According to r²SCAN+rVV10, a freestanding Hf₀.₅Zr₀.₅O₂ membrane with (111) faces and 5 cation layers, derived from the monoclinic P21/c polymorph (Hf and Zr in alternate planes, with 4 × (O replaced by 2 F) on each face per 49 Å² cell) (remark: not checked against measurements) has a mean bond length of F bound to 3 cations (inside the film) of 2.27 Å and a mean Bader charge of F bound to 3 cations (inside the film) of -0.80 e.

At the r²SCAN+rVV10 level, a freestanding ZrO₂ membrane with (1̄01) faces and 8 cation layers, derived from the monoclinic P21/c polymorph (with 2 × (O replaced by 2 F) on each face per 35 Å² cell) (remark: not checked against measurements) shows a mean bond length of F bound to 3 cations (inside the film) of 2.29 Å and a mean Bader charge of F bound to 3 cations (inside the film) of -0.81 e.